| formula | space group | case | theory | remark | result |
|---|---|---|---|---|---|
| 4H-SiC | P63mc | N on C's site next to a vacancy of C, 4H polytype, charge 0, spin 1/2, on the hexagonal site of C and the quasi-cubic site of C, about Cs symmetry, nucleus: Si with 3 C at 1.88 to 1.92 Å and 1 Si at 2.63 Å, with the most spin, mean of 2 alike | PBEsol on HSE06 geometries | the isotropic part lacks core polarization | ²⁹Si a_iso -191 MHz; ²⁹Si anisotropic HFCC A_aniso (A∥ = A_iso + 2A_aniso) -26.2 MHz |
| adsorbed CH3 on Mo(321) with preadsorbed C at 5.4 atoms/nm² | - | surface cell area 1.11 nm² | optB88-vdW//rev-vdW-DF2 | the same calculation in rev-vdW-DF2 missed its lab check on clean surfaces; the surface itself rearranges; the layer rearranges into a lower form than its reference | surface binding energy of the adsorbate, E_b (negative if bound) -3.02 eV; E_ads − E_ads(clean surface), positive if weaker -0.27 eV |
| the aqueous oxidation of the Si-Si bond of Si(OH)-Si across the dimer of a nine-atom cage cut from Si(100) and capped with H (a cluster model of silicon) by H2O2 | - | 3 further explicit waters, etchant at 1 mol/L, multistep oxidation | LC-ωPBE-D3(BJ)/SMD//B3LYP-D4 | this method missed its lab check | G_rel of the reactant complex (RC) at 25 °C, with the infinitely separated reactants set to zero 23.1 kJ mol⁻¹; free energy ΔG of the reaction intermediate referenced to infinitely separated reactants (adduct, 25 °C) 82.2 kJ mol⁻¹; relative free energy ΔG of transition state 2 (2 H transfers accompanying Si–O formation and rupture of Si–Si and O–O) at 25 °C with the separated reactants taken as zero 109.7 kJ mol⁻¹; relative Gibbs energy of the post-reaction complex (25 °C, separated reactants as zero) -480.7 kJ mol⁻¹ |
| non-crystalline InGaZnO4 formed by cooling at 270 kelvin per picosecond | - | In atom (bonded to 5 O; 3.47 Å from the defect) at an O vacancy holding one H (charge +1; as H on metal; the missing O was bonded to 2 In and 2 Zn; nearest metals Zn at 2.0 Å, Zn at 2.0 Å, In at 2.1 Å, Zn at 3.2 Å and Ga at 3.3 Å) | LAK on r2SCAN geometries | such values missed their lab check, which had only other elements; a learned potential made the glass; includes a lasting rearrangement of the glass | ¹¹⁵In quadrupole coupling C_Q (eQV_zz/h) -260 MHz |
| Ir(111) surface carrying 7.9 adsorbed iodine atoms per nm², with no termination before adsorption | - | removal of one surface atom as IrI(g), 0.76 nm² surface cell | rev-vdW-DF2//r2SCAN+rVV10 | not checked against measurements; an upper bound | energy required for removal at the least strongly held site found, any ligands being taken from the surface 6.58 eV |
| gas-phase ion-pair formation e⁻ + W(C2Me2)(CO)4 → W(CO)4⁻ + MeC≡CMe⁺ + e⁻ | - | C2Me2: 2-butyne | r2SCAN-D4//ωB97X-D3(BJ) | not checked against measurements | 0 K thermochemical threshold energy 9.30 eV |
| wurtzite gallium(III) nitride | - | point defect Rh(i), total magnetic moment 1 μB for q = +2 and 2 μB for q = +1 | HSE06 hybrid DFT | such energies were too low in their lab check | E_em^vert (e⁻ capture, initial q = +2) 0.87 eV; vertical absorption energy for exciting an electron from the defect at charge +1 to the conduction band 2.56 eV; E_em for hole capture at q = +1 (vertical, if radiative) 0.66 eV; vertical optical transition energy for hole ionization at q = +2 2.34 eV |
| Mo3Si thermal ALD with alternating MoBr4 and SiH2Cl2 pulses, MoBr4 first, on Si-terminated Mo3Si(110) | - | doses: 10 Pa for 2 s then 100 Pa for 10 s, with 5 s purges | a mean-field microkinetic model on r2SCAN+rVV10//rev-vdW-DF2 (worse than guessing on published processes) | this model missed its lab check; growth from the precursor alone may be false; some by-products' volatility is assumed; self-limited growth, off the film's composition; the amount may depend on the film's assumed reach; the outcome rests on a by-product's vapour pressure, which is very unsure | net growth per cycle of molybdenum at a deposition temperature of 400 °C 22 atoms/nm²; net growth per cycle of silicon at a deposition temperature of 400 °C 44 atoms/nm² |
| antipolar orthorhombic (Pbca) Hf0.5Zr0.5O2 with Si on 6.25% of the cation sites | - | clamped to the polar phase's (001) plane at -3% biaxial strain, in its own lowest orientation, one quasi-random Hf15Zr15Si2O64 cell | r2SCAN+rVV10 | - | CN_eff(O) 3.2; average bond length of O 2.088 Å |
| cubic diamond (carbon) | - | (C(i)–N(C)) defect complex, lowest-energy configuration for each charge state | r2SCAN meta-GGA | - | V_rel (q = 0) 10.1 Å^3; lowest (most negative or least positive) strain derivative of the formation energy among defect orientations, (001) biaxial tension, q = 0 -698 meV/%; maximum dE_f/dε over defect orientations for biaxial tensile strain in the (001) plane, charge state 0 -120 meV/%; strain derivative of the defect formation energy for uniaxial stress along [110] (tensile strain positive), charge state 0, minimum over defect orientations -344 meV/%; dE_f/dε for uniaxial stress ∥ [110] (ε > 0 in tension, q = 0, max. over orientations) -50 meV/% |
| monoclinic ZrO2(010) between TiN(001) electrodes with 5.5 more O per nm² | - | N atom (bonded to 6 Ti at 2.10 to 2.20 Å; 2.9 Å from the defect's centre; 4.3 Å into the electrode from the electrode's outer plane) at O on N's site (4.3 Å into the electrode from the electrode's outer plane) in a stack | PBEsol ΔSCF on r2SCAN geometries | atoms' shifts narrowly missed their lab check; one small model of the interface | BE(N 1s) from the Fermi level after calibration against a single measured line 397.35 eV; N 1s XPS chemical shift from the mean line of the electrode interior in the defect-free stack -0.05 eV; initial-state contribution to the N 1s core-level shift relative to the mean line position inside the electrode without the defect -0.05 eV; N 1s final-state shift vs. the mean peak position in the electrode interior in the absence of the defect 0.00 eV |
| hydroxylated α-Al2O3(0001), with 15.3 bridging OH per nm², after adsorbing 2.9 HCl per nm² | - | 1.37 nm² cell | r2SCAN+rVV10 | - | total number of ruptured back bonds in the cell 0.0 |
| clean (110)-oriented RuAl surface | - | F atom (bonded to Mo) of intact adsorbed MoF6, adsorbed at a surface density of 1.00 × 10¹⁴ per cm² | r2SCAN+rVV10 | partly dissociated, with a bond stretched by over 18%; at best metastable, as a reacted form is lower | length of the F–Mo bond 1.88 Å; vertical position with respect to the top non-H surface atom prior to adsorption 3.7 Å |
| beta-Si3N4 | P63/m | Al on Si's site next to interstitial H, in its lowest form at each charge | r2SCAN meta-GGA | the pair may not be bound; not checked against measurements | trace of the relaxation volume tensor for q = -2, E_F at the VBM 9.2 Å^3; relaxation volume in charge state -2 with the Fermi level at the conduction band minimum 4.6 Å^3; sensitivity of the defect formation energy to biaxial tensile strain in the (001) plane, charge state -2, electron chemical potential at the VBM -262 meV/%; rate of change of the formation energy with uniaxial-stress tensile strain along [100], q = -2, Fermi energy at the valence band edge, lowest value over orientations -130 meV/%; upper limit over orientations of the formation energy vs. tensile strain slope, uniaxial stress along [100], charge -2, Fermi energy at the valence band edge -33 meV/% |
| P21/c monoclinic phase of ZrO2 with Sr dopants at 3.12% of cation sites and charge-neutralizing O vacancies at 1.56% of sites | - | in-plane lattice fixed to the polar phase's (001) plane at +2% biaxial strain, most stable orientation of this phase, one Zr31SrO63 special quasirandom structure | DFT-LDA | not checked against measurements | orientationally averaged static dielectric constant, clamped cell 19.3; static permittivity normal to the film at fixed strain, with its long axis in the film's plane and its twofold axis in the film's plane 21.8; tr(ε_∞)/3 5.20; lowest principal static dielectric constant at constant strain 16.4; intermediate principal value of the clamped static dielectric tensor 19.8; greatest principal value of the static relative permittivity tensor at zero strain change 21.8 |
| clean C54-TiSi2(001) slab | - | Co atom (in C5H5Co; bonded to 5 C, and to 2 Si and 2 Ti of the surface) of reacted CoCp(CO)2 (split into C5H5Co (on Si and Ti), CO (on Ti) and CO (on Si and Ti)), adsorbed at a surface density of 0.64 × 10¹⁴ per cm² | RPBE ΔSCF on r2SCAN+rVV10 geometries | its lab check passed, but had no case like this; the thin slab distorts; the surface is metastable, as it has a lower form; its calibration, in a metal, may not carry over; other products may be lower; less sure for a transition metal in a compound | Co 2p3/2 core-electron binding energy (CEBE) from E_F on a scale anchored to one measured line 778.57 eV |